Simulation summary

Within N12-SX, tetragonal PbSnTe$_2$ (P4/mmm, no. 123) (-2.25% biaxial strain in the (001) plane, other dimensions held) is found to have a theoretical E$_g$ of 0.2 eV.

HfNiGa (P-62m) (+3% biaxial strain in the (0001) plane) was studied in hybrid DFT (HSE06), where its theoretical E$_g$ equals 0.0 eV.

Within DFT (PBEsol), AgHgSI (Pmma) (+2.4% biaxial strain in the (001) plane) (remark: doubtful: it relaxed to a cell whose proportions differ from the given one's by over 8%) is found to have a theoretical E$_g$ of 1.3 eV.

monoclinic LuBiSi$_2$O$_7$ (C2, no. 5) was studied in hybrid DFT (HSE06), where its theoretical E$_g$ equals 4.8 eV.